Calculated properties

C12H16Cl2AuN4O2 (space group P-1) by r2SCAN+D3(BJ) (remark: doubtful: a missing or small moment may come from starting with too little spin, or none) → enthalpy of formation -0.20 eV per atom
GaAl4P2As3 (space group R3m), +5.4% shear strain between [11-20] and [0001] by r²SCAN → hole effective mass mh* harmonically averaged over directions 0.278 m0, strain energy 8.510 meV per atom, stress in shear 2.308 GPa
C5Si2Ti2V (space group P3m1) by PBEsol → unit cell dimension a 3.180 Å, c-axis lattice parameter 13.14 Å, D_calc 3.794 g/cm3, average nearest-neighbor distance ⟨dNN⟩ 1.926 Å, shortest V–neighbor distance in the first coordination shell 1.935 Å, distance from V to its farthest first-shell neighbor 1.949 Å
Li2O (space group Pnma), under 16 GPa by DD-RSH-CAM → computed bandgap energy 11.20 eV; vs expt.: Li2O (Fm-3m) at ambient pressure: band gap = 8.0 eV (single crystal)